Computed values

Within r2SCAN + a wind-force scattering model, the vacancy-mediated Si self-diffusion jump in Pt<sub>2</sub>Si in I4/mmm, no. 139 (jump vector (-0.5, 0.5, -0.5) in fractional coordinates, jump length 4.08 Å) (remark: this method missed its lab check; the calculated sign isn't robust; its sign is often wrong in transition metals; the jump passes through an intermediate minimum) is found to have an electron-wind coefficient K, the wind's effective charge times the resistivity (negative if pushed along the electron flow) (current along the jump) of 11 μΩ cm, an electron-wind coefficient K, the wind's effective charge times the resistivity (negative if pushed along the electron flow) (current along c) of 69 μΩ cm and an electron-wind coefficient K, the wind's effective charge times the resistivity (negative if pushed along the electron flow) (current across c) of -56 μΩ cm.
The jump of one host Pd atom into a neighboring Pd vacancy in PdSi in Pnma (2.88 Å jump with fractional vector -0.5, 0, 0.12) was studied in LAK + a wind-force scattering model (remark: the same calculation in r2SCAN missed its lab check; its sign is often wrong in transition metals), where its electron-wind coefficient K, the wind's effective charge times the resistivity (negative if pushed along the electron flow) (current along the jump) equals -132 μΩ cm.
Within LAK + a wind-force scattering model, the vacancy-mediated Ta self-diffusion jump in Ta in Im-3m, no. 229 (jump vector (0.5, 0.5, 0.5) in fractional coordinates, jump length 2.86 Å) (remark: the same calculation in r2SCAN missed its lab check; its sign is often wrong in transition metals) is found to have an electron-wind coefficient K, the wind's effective charge times the resistivity (negative if pushed along the electron flow) (current along the jump) of 67 μΩ cm.
Within RPBE + a wind-force scattering model, the jump of one host Hf atom into a neighboring Hf vacancy in HfSi2 in Cmcm (3.58 Å jump with fractional vector 0, -0.21, -0.5) (remark: the same calculation in r2SCAN missed its lab check; another atom leaves its site on the way; its sign is often wrong in transition metals) is found to have an electron-wind coefficient K, the wind's effective charge times the resistivity (negative if pushed along the electron flow) (current along the jump) of 23 μΩ cm.
Within r2SCAN + a wind-force scattering model, the Pt solute–vacancy exchange jump into a neighboring Au site of Au in Fm-3m, no. 225 (jump vector (0, 0.5, 0.5) in fractional coordinates, jump length 2.92 Å) (remark: this method missed its lab check) is found to have an electron-wind coefficient K, the wind's effective charge times the resistivity (negative if pushed along the electron flow) (current along the jump) of -141 μΩ cm.
Within RPBE + a wind-force scattering model, the vacancy-mediated Re self-diffusion jump in Re<sub>2</sub>Al in I4/mmm, no. 139 (jump vector (0, 0, 0.34) in fractional coordinates, jump length 3.24 Å) (remark: the same calculation in r2SCAN missed its lab check; its sign is often wrong in transition metals) is found to have an electron-wind coefficient K, the wind's effective charge times the resistivity (negative if pushed along the electron flow) (current along the jump) of -746 μΩ cm.
Within LAK + a wind-force scattering model, the jump of one solute Mo atom into a neighboring Al vacancy in Al in Fm-3m (2.83 Å jump with fractional vector 0, 0.5, 0.5) (remark: the same calculation in r2SCAN missed its lab check) is found to have an electron-wind coefficient K, the wind's effective charge times the resistivity (negative if pushed along the electron flow) (current along the jump) of -1540 μΩ cm.
Within PBEsol + a wind-force scattering model, the jump of one solute Ir atom into a neighboring W vacancy in W in Im-3m (2.74 Å jump with fractional vector 0.5, 0.5, 0.5) (remark: the same calculation in r2SCAN missed its lab check; its sign is often wrong in transition metals) is found to have an electron-wind coefficient K, the wind's effective charge times the resistivity (negative if pushed along the electron flow) (current along the jump) of -351 μΩ cm.
Within r2SCAN + a wind-force scattering model, the vacancy-mediated Zr self-diffusion jump in Zr<sub>2</sub>Si in I4/mcm, no. 140 (jump vector (0.18, -0.5, 0) in fractional coordinates, jump length 3.53 Å) (remark: this method missed its lab check; not relaxed in its magnetic state; its sign is often wrong in transition metals) is found to have an electron-wind coefficient K, the wind's effective charge times the resistivity (negative if pushed along the electron flow) (current along the jump) of -88 μΩ cm.
The vacancy-mediated Si self-diffusion jump in ZrSi<sub>2</sub> in Cmcm, no. 63 (3.47 Å hop, Δr = (0, 0.2, -0.5) in fractional coordinates, Si 4c site (NN Si, 2.39 Å) → Si 4c site (NN Si, 2.60 Å)) was studied in LAK + a wind-force scattering model (remark: the same calculation in r2SCAN missed its lab check; the scattering model may not suit this case; its sign is often wrong in transition metals), where its electron-wind coefficient K, the wind's effective charge times the resistivity (negative if pushed along the electron flow) (current along the jump) equals -33 μΩ cm.
The vacancy-mediated Cu self-diffusion jump in CuAl<sub>2</sub> in I4/mcm, no. 140 (jump vector (0, 0, -0.5) in fractional coordinates, jump length 2.4 Å) was studied in LAK + a wind-force scattering model (remark: the same calculation in r2SCAN missed its lab check), where its electron-wind coefficient K, the wind's effective charge times the resistivity (negative if pushed along the electron flow) (current along the jump) equals -159 μΩ cm.
The jump of one solute Mg atom into a neighboring Nb vacancy in Nb in Im-3m (2.86 Å jump with fractional vector 0.5, 0.5, 0.5) was studied in r2SCAN + a wind-force scattering model (remark: this method missed its lab check; its sign is often wrong in transition metals), where its electron-wind coefficient K, the wind's effective charge times the resistivity (negative if pushed along the electron flow) (current along the jump) equals 51 μΩ cm.
The vacancy-mediated Mo self-diffusion jump in Al<sub>8</sub>Mo<sub>3</sub> in C2/m, no. 12 (3.63 Å hop between equivalent Mo 2a sites, jump vector (0, -1, 0) in fractional coordinates, β = 101°) was studied in PBEsol + a wind-force scattering model (remark: the same calculation in r2SCAN missed its lab check; may be far off, as the crystal has few carriers; rough, as its electronic state may switch along the path; not relaxed in its magnetic state; another atom leaves its site on the way; its sign is often wrong in transition metals), where its electron-wind coefficient K, the wind's effective charge times the resistivity (negative if pushed along the electron flow) (current along the jump) equals 3428 μΩ cm.
The jump of one solute Re atom into a neighboring Ir vacancy in Ir in Fm-3m (2.72 Å jump with fractional vector 0, 0.5, 0.5) was studied in r2SCAN + a wind-force scattering model (remark: this method missed its lab check; not relaxed in its magnetic state; its sign is often wrong in transition metals), where its electron-wind coefficient K, the wind's effective charge times the resistivity (negative if pushed along the electron flow) (current along the jump) equals 161 μΩ cm.
Within LAK + a wind-force scattering model, the vacancy-mediated Ta self-diffusion jump in Al<sub>3</sub>Ta in I4/mmm, no. 139 (D0_22 structure, jump vector (0, -1, 0) in fractional coordinates, jump length 3.84 Å) (remark: the same calculation in r2SCAN missed its lab check; the scattering model may not suit this case; may be far off, as the crystal has few carriers; another atom leaves its site on the way; its sign is often wrong in transition metals) is found to have an electron-wind coefficient K, the wind's effective charge times the resistivity (negative if pushed along the electron flow) (current along the jump) of -572 μΩ cm.
Within r2SCAN + a wind-force scattering model, the jump of one solute Pd atom into a neighboring Mo vacancy in Mo in Im-3m (2.73 Å jump with fractional vector 0.5, 0.5, 0.5) (remark: this method missed its lab check; its sign is often wrong in transition metals) is found to have an electron-wind coefficient K, the wind's effective charge times the resistivity (negative if pushed along the electron flow) (current along the jump) of -145 μΩ cm.
Within RPBE + a wind-force scattering model, the hop of a single V impurity into an adjacent Ru vacancy in Ru in P6<sub>3</sub>/mmc, no. 194 (jump vector (1, 1, 0) in fractional coordinates, jump length 2.7 Å) (remark: the same calculation in r2SCAN missed its lab check; its sign is often wrong in transition metals) is found to have an electron-wind coefficient K, the wind's effective charge times the resistivity (negative if pushed along the electron flow) (current along the jump) of 135 μΩ cm.
Within LAK + a wind-force scattering model, the vacancy-mediated Ca self-diffusion jump in CaSi in Cmcm, no. 63 (jump vector (0, 0.28, -0.5) in fractional coordinates, jump length 3.55 Å) (remark: the same calculation in r2SCAN missed its lab check; the calculated sign isn't robust) is found to have an electron-wind coefficient K, the wind's effective charge times the resistivity (negative if pushed along the electron flow) (current along the jump) of 95 μΩ cm.
The jump of one solute Mn atom into a neighboring Cu vacancy in Cu in Fm-3m (2.53 Å jump with fractional vector 0, 0.5, 0.5) was studied in r2SCAN + a wind-force scattering model (remark: this method missed its lab check; the functionals differ widely), where its electron-wind coefficient K, the wind's effective charge times the resistivity (negative if pushed along the electron flow) (current along the jump) equals -40 μΩ cm.
The vacancy-mediated Ir self-diffusion jump in IrSi in Pnma, no. 62 (jump vector (-0.5, 0, 0.09) in fractional coordinates, jump length 2.83 Å) was studied in LAK + a wind-force scattering model (remark: the same calculation in r2SCAN missed its lab check; the crystal distorts easily, so it may depend on the cell; may depend on the cell's size; another atom leaves its site on the way; its sign is often wrong in transition metals), where its electron-wind coefficient K, the wind's effective charge times the resistivity (negative if pushed along the electron flow) (current along the jump) equals -319 μΩ cm.
The Ag solute–vacancy exchange jump into a neighboring Rh site of Rh in Fm-3m, no. 225 (jump vector (0, 0.5, 0.5) in fractional coordinates, jump length 2.69 Å) was studied in PBEsol + a wind-force scattering model (remark: the same calculation in r2SCAN missed its lab check; the calculated sign isn't robust; its sign is often wrong in transition metals), where its electron-wind coefficient K, the wind's effective charge times the resistivity (negative if pushed along the electron flow) (current along the jump) equals -1 μΩ cm.
The vacancy-mediated Si self-diffusion jump in TiSi<sub>2</sub> in Cmcm, no. 63 (2.38 Å hop between symmetry-equivalent Si sites (Wyckoff 4c, shortest bond Si–Si 2.38 Å), jump vector (0, 0.12, 0.5) in fractional coordinates) was studied in RPBE + a wind-force scattering model (remark: the same calculation in r2SCAN missed its lab check; the scattering model may not suit this case; its sign is often wrong in transition metals), where its electron-wind coefficient K, the wind's effective charge times the resistivity (negative if pushed along the electron flow) (current along the jump) equals 44 μΩ cm.
The vacancy-mediated Ta self-diffusion jump in Ta<sub>2</sub>Si in I4/mcm, no. 140 (jump vector (0.33, -0.33, 0) in fractional coordinates, jump length 2.85 Å) was studied in r2SCAN + a wind-force scattering model (remark: this method missed its lab check; its sign is often wrong in transition metals), where its electron-wind coefficient K, the wind's effective charge times the resistivity (negative if pushed along the electron flow) (current along the jump) equals 257 μΩ cm.
Within PBEsol + a wind-force scattering model, the jump of one host Y atom into a neighboring Y vacancy in Al2Y in Fd-3m (3.4 Å jump with fractional vector -0.25, 0.25, 0.25) (remark: the same calculation in r2SCAN missed its lab check; its sign is often wrong in transition metals) is found to have an electron-wind coefficient K, the wind's effective charge times the resistivity (negative if pushed along the electron flow) (current along the jump) of -285 μΩ cm.
The vacancy-mediated Ti self-diffusion jump in TiSi in Pnma, no. 62 (jump vector (-0.35, 0.5, 0.26) in fractional coordinates, jump length 3.19 Å) was studied in PBEsol + a wind-force scattering model (remark: the same calculation in r2SCAN missed its lab check; may be far off, as the crystal has few carriers; its sign is often wrong in transition metals), where its electron-wind coefficient K, the wind's effective charge times the resistivity (negative if pushed along the electron flow) (current along the jump) equals -93 μΩ cm.
The jump of one host Si atom into a neighboring Si vacancy in NbSi2 in P6222 (2.64 Å jump with fractional vector 0.32, 0.63, 0) was studied in RPBE + a wind-force scattering model (remark: the same calculation in r2SCAN missed its lab check; the calculated sign isn't robust; its sign is often wrong in transition metals), where its electron-wind coefficient K, the wind's effective charge times the resistivity (negative if pushed along the electron flow) (current along the jump) equals 1 μΩ cm.
Within r2SCAN + a wind-force scattering model, the vacancy-mediated La self-diffusion jump in Al<sub>2</sub>La in Fd-3m, no. 227 (jump vector (0.25, 0.25, 0.25) in fractional coordinates, jump length 3.52 Å) (remark: this method missed its lab check; its sign is often wrong in transition metals) is found to have an electron-wind coefficient K, the wind's effective charge times the resistivity (negative if pushed along the electron flow) (current along the jump) of -172 μΩ cm.
The Al solute–vacancy exchange jump into a neighboring Ag site of Ag in Fm-3m, no. 225 (jump vector (0, 0.5, 0.5) in fractional coordinates, jump length 2.9 Å) was studied in r2SCAN + a wind-force scattering model (remark: this method missed its lab check), where its electron-wind coefficient K, the wind's effective charge times the resistivity (negative if pushed along the electron flow) (current along the jump) equals -279 μΩ cm.
The vacancy-mediated Si self-diffusion jump in RhSi in Pnma, no. 62 (jump vector (-0.5, 0, -0.39) in fractional coordinates, jump length 3.71 Å) was studied in LAK + a wind-force scattering model (remark: the same calculation in r2SCAN missed its lab check; may be far off, as the crystal has few carriers; the calculated sign isn't robust; its sign is often wrong in transition metals), where its electron-wind coefficient K, the wind's effective charge times the resistivity (negative if pushed along the electron flow) (current along the jump) equals -72 μΩ cm.
Within PBEsol + a wind-force scattering model, the vacancy-mediated Li self-diffusion jump in LiAl in Fd-3m, no. 227 (jump vector (-0.25, 0.25, 0.25) in fractional coordinates, jump length 2.75 Å) (remark: the same calculation in r2SCAN missed its lab check; may be far off, as the crystal has few carriers; the calculated sign isn't robust) is found to have an electron-wind coefficient K, the wind's effective charge times the resistivity (negative if pushed along the electron flow) (current along the jump) of -47 μΩ cm.
Within LAK + a wind-force scattering model, the jump of one host Al atom into a neighboring Al vacancy in Ru2Al3 in I4/mmm (2.7 Å jump with fractional vector -0.5, -0.5, -0.11, from the 4e Al site to an equivalent one) (remark: the same calculation in r2SCAN missed its lab check; its sign is often wrong in transition metals) is found to have an electron-wind coefficient K, the wind's effective charge times the resistivity (negative if pushed along the electron flow) (current along the jump) of -143 μΩ cm.
Within PBEsol + a wind-force scattering model, the jump of one host Ni atom into a neighboring Ni vacancy in NiSi in Pnma (2.64 Å jump with fractional vector -0.5, 0, 0.12) (remark: the same calculation in r2SCAN missed its lab check; its sign is often wrong in transition metals) is found to have an electron-wind coefficient K, the wind's effective charge times the resistivity (negative if pushed along the electron flow) (current along the jump) of -204 μΩ cm.